Simulation summary

crystal; symmetry; case; method; remark; surface formation energy [J m-2]
MgAs₂O₆; C2/c, #15; (100) facet; r²SCAN; -; 0.71
Cu(NO3)2; Fdd2; (110) surface; r2SCAN+U+rVV10; perhaps lowered by a distortion; 0.26
InAl₂P₃; Cmc2₁, #36; (100) facet; r²SCAN; -; 0.82
SnGe7; P-43m; (211) surface; r²SCAN; -; 1.05
LuSc₂WRu₄; P4/mmm, #123; (210) facet; r²SCAN; -; 2.45
Ge₄Te₅; P3̄m1, #164; (011̄2) facet; r2SCAN+rVV10; perhaps lowered by a distortion; 0.35
KBa4Sr3Bi3Te3; R3; (02-21) surface; r2SCAN+rVV10; -; 0.58
Mg3Zn16AlO(OH)20F19; P1; (001) surface; r²SCAN; -; 0.71
LiAl₅Sb₄Te₂; C2, #5; (212̄) facet; r2SCAN+rVV10; -; 0.66
Sc₃ZrO₆; P2₁/m, #11; (100) facet; r²SCAN; -; 1.54
BaPtAs; P6̄m2, #187; (112̄2) facet; r²SCAN; -; 0.69
CuTiRuO6; Pna21; (001) surface; r²SCAN; may be polar; 0.78
ZrWMo; Imma, #74; (103) facet; GGA-PBEsol; -; 3.01
Y5NbWO12; C2; (11-2) surface; r²SCAN; -; 1.06
LiAlC; F4̄3m, #216; (111) facet; r²SCAN; may be polar; 1.97
NaTa₆C₆; I4/mmm, #139; (001) facet; r²SCAN; -; 0.52
Nd2CuGa3; P6/mmm; (11-21) surface; r²SCAN; -; 1.13
TlGaTe₂; I4/mcm, #140; (110) facet, same orientation, cut at a different position; r2SCAN+rVV10; may be polar; 0.59
KPt₃In₅Ga; P3̄m1, #164; (0001) facet; r2SCAN+rVV10; -; 0.17
La₂TaVO₆; P2₁/c, #14; (011) facet; r²SCAN; -; 1.12
SO₂F₂; Fmm2, #42; (001) facet; r2SCAN+rVV10; -; 0.20
Ag13Cu10Te3I21; Pmm2; (010) surface; r2SCAN+rVV10; -; 0.17
La2GdHfO5N; Cmc21; (221) surface; r²SCAN; -; 1.12
CuPd(HCO₃)(NO₃)₃; P1̄, #2; (010) facet; r2SCAN+U+rVV10; may be polar; 0.49